anatase titania, (100) in-plane biaxial strain of -1% by vdW-DF2 => theoretical lowest direct band-gap energy E_dir 2.429 eV [experimental value: unstrained TiO2 (anatase, I41/amd): smallest direct gap = 3.5 eV]
Al3As2Sb (P3m1, #156), at p = 1 GPa by HSE06 => theoretical lowest direct band-gap energy E_dir 1.093 eV
PNO (Cc, #9), +3% (001) biaxial strain, out-of-plane dimension fixed by PBEsol => theoretical lowest direct band-gap energy E_dir 5.210 eV
HgNa2Se2 (I4/mmm, #139) by HSE06 => theoretical lowest direct band-gap energy E_dir 2.341 eV